DFT results

r2SCAN meta-GGA gives MnFeGe in P-62m a volume per atom of 13.1 Å³/atom.

r2SCAN meta-GGA predicts that chalcopyrite In0.5Al0.5As in I-42d has a volume per atom of 25.4 Å³/atom.

HSE06 hybrid DFT predicts that RbCuThSeS2 in Cmcm has a volume per atom of 28.2 Å³/atom.

r2SCAN+rVV10 gives K7Sc15S18 in P31m a volume per atom of 24.7 Å³/atom.

r2SCAN+U gives LiNbO3-type gallium ferrite in R3c a volume per atom of 9.9 Å³/atom.

r2SCAN+rVV10 predicts that GaAl(BO3)2 in R-3 has a volume per atom of 8.2 Å³/atom.

r2SCAN meta-GGA predicts that BaFe10Ge5 in P4/m has a volume per atom of 15.3 Å³/atom.

HSEsol gives Mg8TiCd8Sn15P32 in P-4 a volume per atom of 24.5 Å³/atom.